Formula, Symmetry, Case, Method, Remark, Huang–Rhys factor S for relaxation in charge state -1 from the geometry of charge state -2, Effective vibrational energy ħΩ of the charge -1 state along the -1/-2 configuration coordinate [meV], Effective vibrational energy ħΩ of the charge -2 state along the -1/-2 configuration coordinate [meV], Luminescence band width at 0 K for capture of a hole by the defect with charge -2 [eV]
α-quartz SiO2, P3221, "P on Si's site next to a vacancy of Si, net spin 0 μB at charge -1 and 1 μB at charge -2", DFT-HSE06, a lower electronic state was found; one charge is never the lowest (negative U); one vibration describes it poorly; such values missed their lab check, 88, 36, 19, 0.54